DFT results

amorphous In-Ga-Zn oxide (In:Ga:Zn = 1:1:4), 19 O atoms (those within 4 Å of the defect) at an O vacancy with one H 4.2 Å away (charge -1; as H on metal; the missing O was bonded to 1 In and 3 Zn; the metals nearest to the vacant site are Ga at 1.5 Å, In at 1.8 Å, Zn at 2.5 Å, Zn at 2.6 Å and Zn at 3.3 Å); r²SCAN (remark: not checked against measurements; a learned potential made the glass; metals trap two of the electrons, and in HSE06 such forms are almost never as stable as charge +1; without the cell's charged background, about 0.2 eV higher per unit of positive charge); mean initial-state ΔE$_{B}$(O 1s) relative to the same atoms with no defect: -0.12 eV
wurtzite AlN (No. 186), pair made of an Al vacancy and a S-on-N substitution, charge 0, spin 1, about Cs symmetry, nucleus: Al with 4 N at 1.88 to 1.89 Å, 1.88 Å from the atom with the most spin, mean of 2 alike; PBEsol on HSE06 geometries; ²⁷Al quadrupolar coupling constant: 2.78 MHz; net spin within the atom's Voronoi cell: 0.001 electrons
rearranged form of amorphous Al2O3 with OH, recoil ejection of Al(OH) from the surface, kick along the outward normal to the group Al(OH) as a whole, which has 3 Al-O bonds to the surface and whose Al lies 1.63 Å below the highest atom, 1.11 nm² cell at 0 K, one trajectory after a recoil of 17.14 eV, the departing fragment being the kicked atoms with any ligands that hung on them, less any that have broken away; r2SCAN molecular dynamics (remark: a learned potential made the glass); F$_{max}$, restoring force on the departing fragment: 6.79 eV/Å; elevation gain of the outgoing fragment where the pull-back force peaks: 1.36 Å
substrate-free TiO$_{2}$ film (tetragonal rutile, P42/mnm) with (110) orientation and 6 layers of cations, 2×1 cell, bare faces, 2 gadolinium in place of titanium and 1 oxygen vacancy per 38 Å² cell, dopants in the middle layers; r2SCAN+rVV10 (remark: not checked against measurements); solution energy (taking up bixbyite Gd2O3 and giving off rutile TiO2): 0.822 eV per Gd; size of the change in the vacuum-level discontinuity caused by doping: 0.73 eV
excess Rh atom in non-crystalline Na$_{2}$Si$_{2}$O$_{5}$, net charge +2, Fermi energy at midgap, cell average over ground-state sites; DD-PBE0 on r2SCAN geometries (remark: not checked against measurements; a learned potential made the glass); formation energy with μ_Rh set to the energy of an isolated Rh atom: -3.15 eV
the reaction AlBr2* → AlBr* + Br* on W(110); harmonic transition-state theory on rev-vdW-DF2 (remark: this method missed its lab check on barriers); 300 °C reverse rate constant per site at unit coverages, log10(k/s⁻¹): 9.3
cubic BN (No. 216), C-on-B substitution, μ$_{tot}$(q = 0) = 1 μB, μ$_{tot}$(q = -1) = 0 μB; HSE06 (remark: one charge is never the lowest (negative U); such values missed their lab check); free-to-bound emission linewidth at 0 K (hole capture in charge state -1): 0.81 eV
Re (P63/mmc), in tension along [2-1-10], other stresses relaxed; RPBE (remark: in r2SCAN the structure is unstable, or nearly so, even before it's strained; the structure may change to another form before the highest stress); tensile stress (true) at 17.5% extension: 18.0 GPa